Crystal & Space group & Theory & Formation energy [eV/atom] \\
\hline
CsKCaI4 & I4mm & r2SCAN+rVV10 & -1.74 \\